DFT results

α-In2Se3 bilayer whose upper layer (4-fold side down) shifts laterally from BcCaB to CaAbC over an AcBbA lower layer (4-fold side up), sites lettered from the bottom, anions in capitals; optB86b-vdW (remark: not checked against measurements; a layer's own planes slip at some shifts, so it may keep its form only by symmetry; sensitive to the choice of valence shells); binding energy between the layers: 18.78 meV/Å²; peak interlayer shear stress τ_max: 317 MPa
4-layer stack of BN in Ab Ca Ac Ca stacking, sites lettered from the bottom, anions in capitals; r2SCAN+rVV10 (remark: not checked against measurements); interlayer binding energy per interface: 21.14 meV/Å²; change in electrostatic potential from the bottom vacuum to the top vacuum: -120.2 mV; P_2D (out of plane, positive upward): -1.064 pC/m
AbA/BaB/AbA-stacked 3-layer MoS2, sites lettered from the bottom, anions in capitals; r2SCAN+rVV10 (remark: not checked against measurements); interlayer binding energy per interface: 22.13 meV/Å²; change in electrostatic potential from the bottom vacuum to the top vacuum: 0.0 mV; P_2D (out of plane, positive upward): 0.000 pC/m
5-layer WSe2 with AbA BcB AbA BcB AbA stacking, sites lettered from the bottom, anions in capitals; r2SCAN+rVV10 (remark: not checked against measurements); interlayer binding energy per interface: 21.88 meV/Å²
3-layer WS2 with mixed 3R/2H stacking (AbA BcB CbC), sites lettered from the bottom, anions in capitals; LDA (remark: not checked against measurements; the LDA lacks long-range dispersion); interlayer binding energy per interface: 12.42 meV/Å²
4-layer stack of InSe in AbbA BaaB AccA CaaC stacking, sites lettered from the bottom, anions in capitals; r2SCAN+rVV10 (remark: not checked against measurements); interlayer binding energy per interface: 14.84 meV/Å²; change in electrostatic potential from the bottom vacuum to the top vacuum: -0.7 mV; P_2D (out of plane, positive upward): -0.006 pC/m